[PBEsol] vacancy-compensated Y-doped Pca2₁ HfO2 (Y on 12.5% of cation sites, vacancies on 3.12% of O sites) with the dopants filling adjacent cation planes normal to b in turn, zero external stress, Hf28Y4O62 periodic cell, one domain, index 1 for the long axis and 3 for the polar axis, pointing along P relative to fluorite (remark: not checked against measurements): d33 = -1.6 pm/V, d31 = -1.2 pm/V, d32 = -2.3 pm/V, d15 = 0.0 pm/V, d24 = 7.6 pm/V, thin-film piezoelectric coefficient d33,f along c, substrate-clamped = -2.72 pm/V
[transition-state theory on RPBE//r²SCAN+rVV10] (111) surface of silicon with every outermost atom terminated by a single bromine atom, etch step (*Si)3SiBr + HF(g) → (*Si)2SiBrF + *SiH (HF breaking the Si-Si back bond), supercell cross-section 1.15 nm² (remark: r2SCAN+rVV10 missed its lab check on barriers; a higher saddle may lie on the way; other bonds change too): decadic logarithm of the barrier-crossing frequency per vacant site in s⁻¹ from the gas at 1 Torr and 25 °C = -45.6, decadic logarithm of the barrier-crossing frequency per vacant site in s⁻¹ from the gas at 1 Torr and 250 °C = -24.9, decadic logarithm of the barrier-crossing frequency per vacant site in s⁻¹ from the gas at 1 Torr and 600 °C = -13.8
[PBEsol ΔSCF on r²SCAN+rVV10 geometries] hydroxylated α-Al2O3(0001), with 15.3 bridging OH per nm², C atom (in C6H18N3Zr; bonded to 3 H and N; one of 6 alike) of the adsorbed product of the step O-H* + Zr(NMe2)4 → O-Zr(NMe2)3* + HNMe2, coverage 0.73 per nm² (remark: not checked against measurements; the product may have lower forms): C 1s core-level binding-energy shift relative to C bonded to 3 H and N in gaseous Zr(NMe2)4, averaged over 8 such atoms = -1.48 eV
[rev-vdW-DF2//r²SCAN+rVV10] otherwise adsorbate-free InAs(110) surface, reaction Cl* + H* → HCl(g) (recombinative desorption) at two bonded surface atoms (In-Cl and As-H), periodic surface cell, 1.57 nm² (remark: not checked against measurements): reaction energy to the separated products = 1.03 eV, ΔE_rxn (adsorbed products, before desorption) = 0.78 eV, energy needed to release the adsorbed product into the gas phase = 0.25 eV
[r²SCAN+rVV10//rev-vdW-DF2] reaction Mo((CH3)3CN)2(N(CH3)2)2* → Mo(CH3C(CH2)(CH3)N)((CH3)3CN)(N(CH3)2)2* + H* on Mo(321) precovered with 3.0 N(CH3)2 per nm², cell cross-section 1.67 nm^2 (remark: the same calculation in rev-vdW-DF2 missed its lab check on clean surfaces' barriers; any barrier to entering the layer is left out; the top lies below the separated reactants or products): transition-state energy relative to the gas-phase reactant = -0.79 eV
[r²SCAN+rVV10] tetragonal (P42/nmc) Hf0.5Zr0.5O2 co-doped with 12.5 at.% Sc and 6.25 at.% W (cation basis), no applied stress, one SQS realization with cell contents Hf13Zr13Sc4W2O64 (remark: not checked against measurements; the tetragonal cell is distorted, and is tetragonal only on average): pseudocubic short-axis length = 5.054 Å, middle pseudocubic lattice parameter = 5.073 Å, longest pseudocubic lattice parameter = 5.233 Å
[TASK] interstitial H near the interface of HfO2/SiO2 on Si(110), 1.2 Å into the Si from interface 1, the upper (110) face of Si against SiO2, bonded to 1 O at charge +1, bonded to 1 Si at charge -1 (remark: one site in one model; its depth differs with its charge; the same calculation in HSE06 missed its lab check): effective correlation energy U for defect charge q = 0 = -0.14 eV
[LAK on r²SCAN geometries] heavily Tl-doped 4H-SiC (P6_3mc) with 6.25% substitution on the Si sublattice (3.0×10²¹ cm⁻³), dopants: neutral and periodic, site: hexagonal, neighbors: 4 C, lattice: undoped r2SCAN, site symmetry: 3m, SOC: off (remark: not checked against measurements; another form is close in energy, and other methods may prefer it; its carriers are neither clearly free nor bound; the conduction band edge is ill-defined): doping-induced shift of the lowest level of the split conduction band edge (minority spin) = -0.095 eV, weight of the conduction band minimum (CBM) state in its lowest split level, minority spin = 21 %, doping-induced shift of the second-lowest level of the split conduction band edge (minority spin) = 0.142 eV, host CBM character of the second-lowest CBM-derived minority-spin level = 25 %, doping-induced shift of the third-lowest level into which the conduction band edge splits, minority spin = 0.548 eV, SW of the third-lowest conduction-band-edge sublevel, minority spin = 32 %
[detailed balance with unit sticking on r²SCAN+rVV10//rev-vdW-DF2] Al(iPr-amd)(CH3)2 adsorbed on Cu(111), iPr-amd: N,N'-diisopropylacetamidinate (remark: the same calculation in rev-vdW-DF2 missed its lab check on binding energies): log10(kd/s⁻¹) for desorption at 300 °C = 7.7
[r2SCAN] amorphous In-Ga-Zn oxide (In:Ga:Zn = 1:4:1), O atom (bonded to 1 In, 1 Ga and 1 Zn; 3.45 Å from the defect) at interstitial H (charge +1; as a hydroxyl; nearest metals Ga at 2.4 Å, Ga at 2.4 Å, Ga at 2.7 Å, In at 3.1 Å and Ga at 3.1 Å) (remark: not checked against measurements; a learned potential made the glass; without the cell's charged background, about 0.2 eV higher per unit of positive charge; with the core hole its sign may differ): initial-state ΔBE(O 1s) vs. the O mean in the defect-free film = 0.13 eV, defect-induced initial-state shift in the O 1s binding energy of the same atom = 0.15 eV
[PBEsol ΔSCF on r²SCAN+rVV10 geometries] clean β-Si3N4(0001) slab, F atom (bonded to Si of the surface; one of 3 alike) of reacted octafluorocyclobutane (split into C4F5 (on N and Si) and 3 × F (on Si)), 0.67 nm⁻² coverage (remark: its lab check passed, but had no case like this; the surface is metastable, as it has a lower form; other products may be lower): binding energy Eb of the fluorine 1s level with respect to the vacuum level of the surface without adsorbates (calibrated to one measured line) = 691.18 eV
[ωB97X-D3(BJ)] product complex of the gas-phase reaction Mo(N(CH3)2)4 + C6H5OH → Mo(OC6H5)(N(CH3)2)3 + HN(CH3)2, singlet; second reactant: a molecular model of a phenolic hydroxyl; surface modeled: an oxidised carbon mask, or a resist: Mo–N distance (bond broken in the reaction) = 2.48 Å, Mayer bond order (MBO) of the Mo–N bond cleaved during the reaction = 0.26, H–O distance (bond broken in the reaction) = 2.09 Å, Mayer bond order (MBO) of the H–O bond cleaved during the reaction = 0.00, molybdenum–oxygen distance for the bond that the reaction forms = 2.00 Å, Mayer bond order (MBO) of the Mo–O bond created during the reaction = 0.66